First-principles data

With DFT-PBEsol, we obtain for carbon (C) [Fd$\bar{3}$m, No. 227] (under (111)[1$\bar{1}$0] shear, all other stress components relaxed) a true shear stress at a shear strain of 21% of 89.7 GPa, a true shear stress at a shear strain of 24.5% of 97.4 GPa, a true shear stress at a shear strain of 28% of 102.1 GPa and a true shear stress at a shear strain of 31.5% of 99.7 GPa.
With DFT-r2SCAN, we obtain for a periodically ordered alloy containing 1 P_As per 4 As lattice sites in gallium arsenide (GaAs) [F$\bar{4}$3m, No. 216] (P$\bar{4}$3m Ga$_4$As$_3$P cell, zero net charge, (111)[11$\bar{2}$] shear deformation with all other strains free to relax) a true shear stress at a shear strain of 1.4% of 0.58 GPa, a true shear stress at a shear strain of 3.5% of 1.38 GPa, a true shear stress at a shear strain of 7% of 2.61 GPa, a true shear stress at a shear strain of 10.5% of 3.63 GPa, a true shear stress at a shear strain of 14% of 4.51 GPa and a true shear stress at a shear strain of 17.5% of 5.21 GPa.
With DFT-r2SCAN, we obtain for a periodically ordered alloy containing 1 Ge_Si per 8 Si lattice sites in silicon (Si) [Fd$\bar{3}$m, No. 227] (P$\bar{4}$3m Si$_7$Ge cell, zero net charge, (111)[11$\bar{2}$] shear deformation with all other strains free to relax) a true shear stress at a shear strain of 21% of 7.94 GPa, a true shear stress at a shear strain of 24.5% of 8.36 GPa, a true shear stress at a shear strain of 28% of 8.67 GPa, a true shear stress at a shear strain of 31.5% of 8.87 GPa, a true shear stress at a shear strain of 35% of 8.84 GPa and a true shear stress at a shear strain of 38.5% of 8.96 GPa.
Calculations on HfO2 [P21/c] (baddeleyite structure, axes a < b < c, β = 100°, in shear on (011) along [100], other stresses relaxed) with DFT-r2SCAN (remark: past the peak, where the crystal may have given way) yield a true shear stress at a shear strain of 12.2% of 7.94 GPa.
Calculations on zinc oxide (ZnO) [P6$_3$mc, No. 186] (wurtzite, (0001)[1$\bar{1}$00] shear, all other stress components relaxed) with DFT-PBEsol yield a true shear stress at a shear strain of 35.9% of 7.86 GPa, a true shear stress at a shear strain of 36.8% of 7.62 GPa and a true shear stress at a shear strain of 38.5% of 6.75 GPa.